Computed values

Ac1 Zr35 (space group P-6m2)
functional: DFT (r2SCAN)
E_f: 0.05 eV atom⁻¹

Mg3Cu2 (space group C2/m)
functional: DFT (LDA)
E_f: -0.05 eV atom⁻¹

Br1 Cl1 Ge1 S1(011) surface (space group Pna21)
functional: DFT (r2SCAN)
surface formation energy: 0.03 J m⁻²

Ir2 Li1 Te4 (space group R-3m)
functional: r2SCAN+rVV10
atomic volume: 23.3 A^3/atom